Simulation summary

crystal; space group; system; method; remark; heat of formation [eV/atom]
ZrTiC; R3m; -; SCAN; doubtful: it includes the strain energy of another functional's geometry; -0.73
BiSbCl6; -; sheet; WC; -; -1.01
Hf2N2O; I4/mmm; -; SevenNet-0 (machine-learned potential); -; -2.22
Li2BiNbO6; R-3; -; MACE-MPA-0 (machine-learned potential); -; -1.97
Pb2LaNbO6; C2/m; -; AM05; -; -2.27
BaCuSnSe4; I4mm; -; PBE+D3; doubtful: it includes the strain energy of another functional's geometry; -0.50
In₃GaAs₃Bi; Amm2; -; PBEsol; -; -0.07
CdZnS2; R3m; -; PBEsol; -; -0.68
MgNbPBr; Pmm2; -; WC; doubtful: it includes the strain energy of another functional's geometry; -0.16
ScBN₂; Cm; -; rev-vdW-DF2; -; -1.09
Hg₂CrO₄; C2/c; -; MS2; doubtful: it includes the strain energy of another functional's geometry; -1.06
MgZnCo₂F₁₀; C2; -; LAK; doubtful: it includes the strain energy of another functional's geometry; -2.78